Simulation summary

- FeSrN2 in P21/c, no. 14, (001)-oriented surface, t_film = 12.3 Å: r2SCAN+rVV10 (remark: doubtful: it includes the strain energy of another functional's geometry) surface energy 1.19 J/m2
- Sn2Zr4CN in P-3m1, no. 164, (11-20)-oriented surface, t_film = 8.3 Å: DFT-PBEsol surface energy 1.90 J/m2
- PdPt2Fe3 in P2/m, no. 10, (001)-oriented surface, t_film = 13.0 Å: DFT (r2SCAN) (remark: doubtful: it includes the strain energy of another functional's geometry) surface energy 1.82 J/m2
- Mg3Gd in Fm-3m, (110) surface, 5.1 Å film: DFT-PBEsol (remark: not the ground state) surface energy 0.87 J/m2